Computed values

| crystal | symmetry | system | functional | remark | migration energy Em within the (001) plane excluding ZPE [eV] | migration energy Em within the (001) plane including r2SCAN ZPE [eV] |
|---|---|---|---|---|---|---|
| Ti₂AlN | P6₃/mmc | diffusion of interstitial F | PBEsol on rescaled r2SCAN geometries | not checked against measurements | 1.12 | 1.11 |
| Ta₂C | P3̄m1 | diffusion of interstitial B | PBEsol on rescaled r2SCAN geometries | not checked against measurements; a lower path may have been missed | 3.91 | 3.87 |
| WC | P6̄m2 | diffusion of interstitial B, along the migration path, B displaces a host C atom and occupies its site | RPBE on rescaled r2SCAN geometries | not checked against measurements; a lower path may have been missed | 4.16 | 4.12 |
| Nb2N | P-31m | F migration by the interstitial mechanism | RPBE on rescaled r2SCAN geometries | not checked against measurements; one hop wasn't confirmed by a DFT saddle, so a barrier may be higher | 0.53 | 0.49 |
| V₂AlC | P6₃/mmc | diffusion of interstitial O | RPBE on rescaled r2SCAN geometries | not checked against measurements | 1.84 | 1.81 |